| Formula | Symmetry | Functional | Remark | Ballistic conductance per area (across the (111) plane) [×10¹⁵ S/m²] | Ballistic conductance per area (mean over all planes) [×10¹⁵ S/m²] |
|---|---|---|---|---|---|
| Ca2MgPd2 | Immm | LAK | not checked against measurements | 0.556 | 0.527 |